First-principles data

rev-vdW-DF2 gives the band of the antisymmetric N-H stretch of NH2 bonded to Hf and Si (one mode per cell) at the reacting site after the step N-H* + HfCl4 → N-HfCl3* + HCl on (101) facet of SiO<sub>2</sub> (α-cristobalite) terminated by NH<sub>2</sub> at an areal density of 4.9 nm⁻² (simulation cell of 1.6 nm²) (remark: not checked against measurements; one of several forms of this termination; the product may have lower forms) an out-of-plane IR intensity per cell of 8.1 km/mol.
DFT-PBEsol predicts that the band of the Si-H stretch of SiH3 bonded to Ge (one mode per cell) at the reacting site before the step SiH3* → SiH* + H2(g) (at two bonded surface atoms (Ge-SiH3 and Ge-H)) on otherwise hydrogen-terminated Si(110) surface (simulation cell of 1.3 nm²) (remark: not checked against measurements) has an out-of-plane IR intensity per cell of 0.1 km/mol.
DFT-PBEsol predicts that the band of the bend of OH bonded to two Hf (the lower in wavenumber of 2 such; one mode per cell) at the reacting site before the step O-H* + SiMe2(NMe2)2 → O-SiMe2(NMe2)* + HNMe2 on hydroxylated (-111) face of monoclinic-phase HfO<sub>2</sub> with singly coordinated OH at 2.3 nm⁻² and bridging OH at 2.3 nm⁻² (simulation cell of 1.3 nm²) (remark: not checked against measurements) has an out-of-plane IR intensity per cell of 25 km/mol.
DFT-PBEsol gives the band of the scissor of NH2 bonded to Si (5 modes per cell) at the reacting site before the step N-H* + Hf(NMe2)4 → N-Hf(NMe2)3* + HNMe2 on β-Si<sub>3</sub>N<sub>4</sub>(0001) surface terminated with 6.0 NH<sub>2</sub> and 6.0 NH per nm² (simulation cell of 1.5 nm²) (remark: not checked against measurements) an out-of-plane IR intensity per cell of 150 km/mol.
r2SCAN+rVV10 gives the band of the O-H stretch of hydrogen-bonded OH bonded to two Al (the 2nd highest in wavenumber of 3 such; one mode per cell) at the reacting site after the step O-H* + SiMe3Cl → O-SiMe3* + HCl on α-Al<sub>2</sub>O<sub>3</sub>(0001) (hydroxylated, bridging OH: 15.3 nm⁻²) (simulation cell of 1.4 nm²) (remark: not checked against measurements; the product may have lower forms) an out-of-plane IR intensity per cell of 0.9 km/mol.
DFT-PBEsol gives the band of the Si-H stretch of SiH bonded to two C and Si (one mode per cell) at the reacting site after the step C2H2(g) → C2H2* (at the two atoms of one dimer (bare Si and bare Si)) on otherwise H-covered 3C-SiC(001)-2×1 (simulation cell of 1.5 nm²) (remark: not checked against measurements; the product may have lower forms) an out-of-plane IR intensity per cell of 12 km/mol.
DFT-PBEsol predicts that the band of the skeletal bend at CH bonded to two C and Ru (mixed with the skeletal bend at C bonded to two C and N; 2 modes per cell) at the reacting site after the step aniline → NHPh* + H* (aniline dissociates at a bond to H) on bare Ru(0001) (1.0 nm² cell) (remark: not checked against measurements; the product may have lower forms) has an out-of-plane IR intensity per cell of 0.5 km/mol.
DFT-PBEsol predicts that the band of the bend of SiH bonded to two Ge (mixed with the bend of H bonded to two Si; the lower in wavenumber of 2 such; one mode per cell) at the reacting site after the step Cl* + H* → HCl(g) (with both atoms from the first of two neighbouring top atoms that aren't dimerised (SiH-Cl and SiH-H); each site atom also has an outer H) on otherwise H-covered Ge(001)-2×1, with its top layer of Si (simulation cell of 2.6 nm²) (remark: not checked against measurements; the product may have lower forms) has an out-of-plane IR intensity per cell of 0.0 km/mol.